Simulation summary

compound; symmetry; theory; result
(100)-oriented CeV2O5 surface; Pbam, #55; r2SCAN; workfunction 3.5 eV
Mg2Sn2AsP3; C2, #5; r2SCAN; ε∞ (r2SCAN) 8.49
ferrous pseudobrookite (FeTi2O5); -; r2SCAN+U; "maximum atomic magnetic moment μ_max 3.40 μB; saturation magnetic polarisation Js 0.00 T; lowest energy among non-FM spin configurations, referenced to FM -13 meV per magnetic atom"
Co2Pt; Pnma, #62; r2SCAN; magnetic moment per atom 1.4 μ_B/atom